Calculated properties

Within PBEsol, Ti$_2$TaNi in P4/mmm, #123 (remark: doubtful: it relaxed to a cell whose proportions differ from the given one's by over 8%) is found to have an elastic stiffness constant C$_{13}$ of 161.2 GPa, an elastic stiffness constant C$_{33}$ of 157.8 GPa, an elastic stiffness constant C$_{44}$ of 81.54 GPa, a ν$_{VRH}$ of 0.398, a longitudinal wave velocity of the polycrystalline aggregate of 4.763 km/s and a transverse sound velocity v$_t$ of the polycrystalline aggregate of 1.960 km/s.

Na2Li2CaBi2 in R-3m was studied in PBEsol, where its elastic stiffness constant C$_{13}$ equals 13.88 GPa, its elastic stiffness constant C$_{33}$ equals 42.30 GPa, its elastic stiffness constant C$_{44}$ equals 16.93 GPa and its ν$_{VRH}$ equals 0.208.